First-principles data

HSE06 on r²SCAN geometries gives a Ga atom (bonded to 6 O at 1.87 to 2.22 Å) in non-crystalline Ga2O3 (pristine, quenched model 8) (remark: such values missed their lab check; a learned potential made the glass) a nuclear quadrupole coupling constant C_Q of ⁷¹Ga of 9.3 MHz. ωB97X-D3(BJ) predicts that the gas-phase ligand exchange SiH2I2 + AlI3 → SiHI3 + AlHI2 has a 298 K reaction entropy at 1 bar of 3.7 J/(mol K) and a zero-point energy correction to the reaction enthalpy of -3.8 kJ mol⁻¹. r²SCAN+rVV10 gives the AbA–BcB stacking of bilayer MoSSe with its Se-Mo-S sheets in Se-to-Se contact (P = 4 GPa along the layer normal, ABC notation starting at the bottom, uppercase for anion sites) (remark: not checked against measurements) a valence band maximum at the Γ point with respect to the top-surface vacuum level of -5.890 eV, a share of the VBM partial charge density in layer 1 from the bottom of 44 %, a share of the VBM partial charge density in layer 2 from the bottom of 56 %, an E_CBM(K) − E_vac (top side) of -4.684 eV, a layer-projected weight of the conduction band minimum (CBM) on layer 1 from the bottom of 100 % and a layer-projected weight of the conduction band minimum (CBM) on layer 2 from the bottom of 0.00 %. r²SCAN+rVV10//rev-vdW-DF2 gives fluorine-assisted abstraction SiH4* + F* → SiH3* + HF* on Ir(211) precovered with 12.8 F per nm² (surface cell area 1.09 nm²) (remark: the same calculation in rev-vdW-DF2 missed its lab check on clean surfaces' barriers; the layer rearranges into a higher form than its reference, and a lower one may exist; a pose with a barely broken bond is lower; an adsorbed state may be short-lived; it may split as it lands) an activation barrier from reactants adsorbed at infinite separation of 0.06 eV. transition-state theory with Eckart tunneling on r²SCAN-D4//ωB97X-D3(BJ) predicts that the gas-phase protolysis WO2(CH3O)Cl + CH3OH → WO2(CH3O)2 + HCl (remark: the same calculation in ωB97M-V missed its lab check on rates) has a log₁₀[k∞(100 °C)/(cm³ molec⁻¹ s⁻¹)] of -16.4, a log₁₀[k∞(200 °C)/(cm³ molec⁻¹ s⁻¹)] of -16.1, a log₁₀[k∞(300 °C)/(cm³ molec⁻¹ s⁻¹)] of -15.8 and a log₁₀[k∞(400 °C)/(cm³ molec⁻¹ s⁻¹)] of -15.6. r²SCAN gives a Zn atom (bonded to 4 O; 3.83 Å from the defect) at an O vacancy (charge 0; the missing O was bonded to 3 Ga and 1 Zn; nearest metals Ga at 1.4 Å, Ga at 1.8 Å, Ga at 2.4 Å, Zn at 2.5 Å and Ga at 3.7 Å) in amorphous InGaZnO_x (In/Ga/Zn molar ratio 1/4/1) (remark: such values missed their lab check; a learned potential made the glass) a ⁶⁷Zn quadrupolar coupling constant C_Q of -29.4 MHz and an EFG asymmetry parameter η of 0.63. r²SCAN with HSE06 band edges predicts that Cd on Mg's site in MgZn7Se8 (space group F-43m) (an ordered alloy, with the pure elements as reservoirs) (remark: not checked against measurements) has a defect formation energy with EF halfway between the VBM and CBM of 1.48 eV and a defect charge state q (EF at midgap) of 0.00 e. TASK gives missing O atom near the interface of amorphous SiO2 with amorphous InGaZnO4 (depth in a-InGaZnO4 = 0.7 Å, relative to interface 2) (remark: one site in one model; one charge is only metastable; the glass itself may hold the carrier; the defect moves or rebonds away from this site; a lower structure may be missing; the same calculation in HSE06 missed its lab check) a thermodynamic transition level ε(+2/+1) relative to the valence band maximum of amorphous InGaZnO4 of 2.95 eV and a thermodynamic transition level ε(+2/0) relative to the valence band maximum of amorphous InGaZnO4 of 2.56 eV. rev-vdW-DF2 predicts that a single Nb dopant replacing a host atom 1.5 Å under the W(100) surface (remark: this method missed its lab check on pure metals) has a substitutional formation energy E_form (Nb supplied by solid niobium, W removed to solid tungsten) of -0.19 eV and a ΔE_seg (this site minus the equivalent site at 4.6 Å depth) of -0.02 eV. DD-r²SCAN gives a pair made of a C substitutional on B and a C substitutional on B in zinc-blende BN (charge-state-specific ground-state geometry) (remark: the pair may not be bound; not checked against measurements) a trap level Et − Ev (2+/1+) of 4.32 eV, a rate of change with pressure of ET − EV for the (+2/+1) level of 12 meV/GPa and a pressure coefficient of EC − ε(+2/+1) of -8 meV/GPa. HSE06-D3(BJ)//r²SCAN+rVV10 gives a neutral Bi atom on Si's site in biaxially strained H-covered Si(001)-(2×1), ε = −1.5% (2.29 nm² surface cell) (remark: r2SCAN+rVV10 missed its lab check; its electronic state is in doubt; the dopant has lost some of that site's bonds) a surface-layer segregation energy, referenced to the ninth layer, negative if favourable of -0.25 eV. HSE06 at r²SCAN's lattice predicts that a pair made of the H interstitial and a La substitutional on Zr in zircon (ZrSiO4) (charge 0, C1 symmetry, local vibrational mode: the highest of 4, mainly a stretch of O-H) (remark: rough, as the stretch pulls hard on its neighbours) has a vibrational wavenumber in the harmonic approximation using a cell with 96 sites and a single k point of 3264 cm⁻¹. r²SCAN on HSE06 geometries gives a pair made of a C self-interstitial and a Ga substitutional on Si in 4H-SiC (space group P6_3mc, #186) (4H polytype, charge 0, spin 1/2, on the quasi-cubic site of Si, about Cs symmetry, nucleus: C with 4 Si at 1.88 to 1.91 Å, 2.72 Å from the atom with the most spin, mean of 2 alike) (remark: in a test radical the isotropic part was over 25% off the all-electron value) a carbon-13 contact hyperfine coupling of 50.7 MHz and a b(¹³C) (where A∥ = a + 2b) of 4.50 MHz. PBEsol on HSE06 geometries predicts that a Si dangling bond (backed by two O and one Si) with B in place of the Si (charge 0; 1.1 Å into the amorphous SiO2 from the interface; nearest its centre are B at 0.0 Å, O at 1.4 Å and O at 1.4 Å) in a stack of SiO2/Si0.75Ge0.25(110) strained to Si (remark: atoms' shifts narrowly missed their lab check; one small model of the interface) has a change in O 1s binding energy on introducing the defect (initial-state model, single atom, lower in value of 2 kinds of site 1.4 Å from the defect centre) of 0.32 eV, an initial-state contribution to the defect-induced O 1s binding-energy shift ΔEB of an individual atom 1.4 Å from the defect center (algebraically higher of 2 distinct shifts at that distance) of 0.41 eV, a defect-induced initial-state Si 2p core-level shift for one atom 2.1 Å from the defect center of 0.02 eV, a defect-induced Si 2p BE shift without final-state effects (mean of 2 atoms 2.8 Å from the defect center) of 0.17 eV, a defect-induced initial-state O 1s core-level shift for one atom 3.2 Å from the defect center of 0.00 eV and a defect-induced initial-state O 1s core-level shift for one atom 3.3 Å from the defect center of 0.05 eV. HSE06 on r²SCAN geometries predicts that a Ga atom (bonded to 4 O at 1.80 to 1.87 Å) in amorphous Ga-Zn oxide (Ga:Zn = 5:1) (defect-free, quenched sample 7) (remark: such values missed their lab check; a learned potential made the glass) has a nuclear quadrupole coupling constant C_Q of ⁷¹Ga of -8.2 MHz. HSE06 gives a N substitutional on O in anatase TiO2 (space group I4_1/amd, #141) (M_tot = 1 μ_B at q = +4, M_tot = 2 μ_B at q = +3, metastable state at q = +4) (remark: it has rearranged away from the named sites; one charge is never the lowest (negative U); such energies were too low in their lab check) a vertical absorption energy for exciting an electron from the defect at charge +3 to the conduction band of 3.66 eV. r²SCAN predicts that Ni diffusion along the coincidence interface of Cu(111) with β-Si3N4(0001) (matched at 9:1 surface cells, rotated by 0°, Si3N4 strained by -0.3% and -0.3%) (remark: this method missed its lab check; an idealized interface) has a Ni–V pair migration energy along [-101] (Cu sites) of 1.35 eV, a Ni–V pair migration energy along [1-21] (Cu sites) of 1.35 eV, a diffusion barrier of the Ni interstitial or interstitialcy along [-101] of 2.09 eV and a diffusion barrier of the Ni interstitial or interstitialcy along [1-21] of 2.09 eV. r²SCAN gives a Zn atom (bonded to 4 O; 3.71 Å from the defect) at interstitial H (charge +1; as a hydroxyl; nearest metals In at 2.6 Å, In at 2.6 Å, Ga at 2.6 Å, Ga at 2.7 Å and In at 3.0 Å) in amorphous InGaZnO_x (In/Ga/Zn molar ratio 3/2/1) (remark: such values missed their lab check; a learned potential made the glass) a ⁶⁷Zn quadrupolar coupling constant C_Q of 17.6 MHz and an EFG asymmetry parameter η of 0.33. r²SCAN gives Ge on Ta's site in Ta2C (space group P-3m1) (rich limits set by the pure elements or spontaneous vacancies, ignoring other compounds) (remark: not checked against measurements) a heat of solution of bulk germanium at the Ta-rich limit of 3.53 eV and a heat of solution of bulk germanium at the C-rich limit of 2.43 eV. r²SCAN ΔSCF gives an O atom (neighbours In at 2.10 Å (which has 5 O), In at 2.12 Å (5 O), In at 2.30 Å (6 O), In at 2.31 Å (5 O); 2.43 Å from the defect) at an O vacancy (charge 0; the missing O was bonded to 4 In; nearest metals In at 1.9 Å, In at 2.3 Å, In at 2.5 Å, In at 2.7 Å and Zn at 3.1 Å) in amorphous In-Zn oxide (In:Zn = 5:1) (remark: not checked against measurements; a learned potential made the glass; it may ionize in a larger cell) an O 1s chemical shift in binding energy, referenced to the average of all O sites in the defect-free film of 0.07 eV. r²SCAN+rVV10 on rescaled r²SCAN geometries predicts that O trapped at a vacancy of Ti in Ti2AlN (space group P63/mmc) (O next to 3 Al and 1 Ti) (remark: not checked against measurements) has an Eb of interstitial O to the vacancy (no ZPE, Eb > 0 for attraction) of 0.17 eV and an energy released when the vacancy captures an interstitial O atom (positive if exothermic, with r²SCAN zero-point correction) of 0.16 eV. HSE06 band edges on the r²SCAN+rVV10 line-up predicts that a ferroelectric Pca2_1 HfO2(001) film sandwiched between Ti-terminated TiN(111) electrodes under short-circuit conditions (8 cation planes thick, rock-salt TiN strained to fit the film, abrupt single-domain model, polarization counted from cubic fluorite, with 1/2 O removed and 1/2 F added for each outermost cation at its top interface, polarized toward the top interface) (remark: this method missed its lab check) has an n-type SBH (polarization away from the interface) of 1.52 eV, an electron SBH at the interface on the head side of the polarization vector of 1.39 eV, a p-type Schottky barrier with polarisation pointing away from the interface of 4.61 eV and a hole Schottky barrier height with polarization pointing toward the interface of 4.74 eV. PBEsol predicts that magnesium- and tungsten-codoped wurtzite GaN, with 12.5% and 4.17% of cation sites occupied, respectively (relaxed lattice parameters and positions (zero stress), one Ga40Mg6W2N48 SQS, no configurational averaging) (remark: not checked against measurements) has a lattice constant a of 3.221 Å and a cell length c of 5.203 Å. binary-encounter-Bethe (BEB) theory on G0W0 levels//ωB97X-D3(BJ) predicts that gaseous Ta(NMe2)4 (name: tetrakis(dimethylamido)tantalum) (remark: not checked against measurements) has a total ionization cross section at an incident electron energy of 8 eV of 0.850 Å², a total ionization cross section at an incident electron energy of 10 eV of 2.54 Å², a total ionization cross section at an incident electron energy of 12 eV of 4.53 Å², a total ionization cross section at an incident electron energy of 15 eV of 8.76 Å², a total ionization cross section at an incident electron energy of 20 eV of 18.0 Å² and a total ionization cross section at an incident electron energy of 30 eV of 30.9 Å².